| Formula | Space group | Method | Remark | E_form [eV per atom] |
|---|---|---|---|---|
| Ni₅Cu₄Ge₂Sb | P3m1, #156 | DFT-PBEsol | doubtful: the cells may differ in a second way, such as a distortion that only some of them made, so their differences needn't come from the stated change | -0.1 |
| La₂Ni₄AlSi₃ | P-4m2, #115 | DFT-r2SCAN | - | -0.8 |
| Ti₃TaRu₃Co | P4mm, #99 | DFT (LDA) | doubtful | -0.6 |
| CsRbAgP | P2₁/m, #11 | MACE-MPA-0 (machine-learned potential) | - | -0.3 |
| NbMn₈Fe₃ | P3m1, #156 | SevenNet-0 (machine-learned potential) | - | 0.0 |
| ordered Hf₀.₇₅Zr₀.₂₅S₁.₂₅Te₀.₇₅ | P3m1, #156 | PET-OMat-S (machine-learned potential) | doubtful: it includes the strain energy of another functional's geometry | -1.3 |
| ordered Hf₀.₅Zr₀.₅V₃N₄ | Fmmm, #69 | SevenNet-0 (machine-learned potential) | - | -1.2 |
| ordered W₀.₇₅Mo₀.₂₅Mn₂ | P3m1, #156 | DFT-r2SCAN | - | 0.2 |
| Ga5SiTe4 | I4/m | r²SCAN+SOC | doubtful: it includes the strain energy of another functional's geometry | -0.1 |
| Cd2SeO | P-4m2 | MACE-MPA-0 (machine-learned potential) | - | -0.8 |
| Mn2Pd5Si | Pbam | DFT-r2SCAN | not the ground state | -0.6 |
| Co₂O | Pnnm, #58 | DFT-r2SCAN | - | -0.3 |